According to DFT-r2SCAN, Ca2Ir3Al9 in Cmcm has a number of electrons in occupied 5d states per Ir atom of 8.3, a band center ε_5d − E_F of occupied Ir states of -3.17 eV, a number of electrons in occupied 3p states per Al atom of 2.3 and a band center ε_3p − E_F of occupied Al states of -3.47 eV.
At the r2SCAN+U level, Ca2ZrVO6 in C2/m shows a ratio of bulk modulus to shear modulus of 2.02, a longitudinal sound velocity v_L of 8.15 km/s, a v_t of 4.45 km/s, a Debye sound velocity v_D of 4.96 km/s, a Debye characteristic temperature of 647 K and a minimum lattice thermal conductivity of 1.8 W/(m·K).
According to DFT-r2SCAN, Ti5Ba6OS15 in C2221 has a V/N of 23.5 Å³ per atom.
At the DFT-r2SCAN level, Ga4NiMnSc2 in Amm2 shows an average volume of scandium atoms by Bader partitioning of 11.6 Å3, an average volume of manganese atoms by Bader partitioning of 15.3 Å3, an average volume of nickel atoms by Bader partitioning of 16.1 Å3 and an average volume of gallium atoms by Bader partitioning of 18.5 Å3.
According to DFT-r2SCAN, InCo2Pr in Pmma has an average volume of praseodymium atoms by Bader partitioning of 21.9 Å3, an average volume of cobalt atoms by Bader partitioning of 14.7 Å3 and an average volume of indium atoms by Bader partitioning of 27.4 Å3.
At the DFT-HSE06 level, RhCa2O4 in Pbam shows a calculated E_g^dir of 1.57 eV.
According to DFT-HSE06, ThKRb2F8 in I-4m2 has a largest sphere-integrated F moment magnitude of 0.13 μB.
At the DFT-r2SCAN level, PdPtAuIn in F-43m shows a DOS at E_F with SOC of 0.39 per eV per atom.